- non-crystalline In-Ga oxide of metal composition In:Ga = 1:2, O atom (bonded to 1 In and 2 Ga; 2.63 Å from the defect) at an O vacancy holding one H (charge +1; as H on metal; the missing O was bonded to 3 Ga; nearest metals Ga at 1.7 Å, Ga at 1.9 Å, Ga at 2.2 Å, In at 3.2 Å and Ga at 3.7 Å): r2SCAN meta-GGA (remark: not checked against measurements; a learned potential made the glass; includes a lasting rearrangement of the glass; without the cell's charged background, about 0.2 eV higher per unit of positive charge; with the core hole its sign may differ) O 1s binding energy shift without final-state effects, relative to the O average in the defect-free film 0.17 eV, O 1s binding energy shift in the initial-state approximation, relative to the same atom without the defect 0.14 eV
- a-InGaZnO (In:Ga:Zn = 2:1:2), O atom (bonded to 1 In and 2 Zn; 1.67 Å from the defect) at interstitial H (charge +1; as a hydroxyl; nearest metals Zn at 2.5 Å, Ga at 2.5 Å, Zn at 2.5 Å, In at 2.7 Å and In at 2.7 Å): r2SCAN meta-GGA (remark: not checked against measurements; a learned potential made the glass; includes a lasting rearrangement of the glass; without the cell's charged background, about 0.2 eV higher per unit of positive charge; with the core hole its sign may differ) O 1s binding energy shift without final-state effects, relative to the O average in the defect-free film -0.68 eV, O 1s binding energy shift in the initial-state approximation, relative to the same atom without the defect 0.09 eV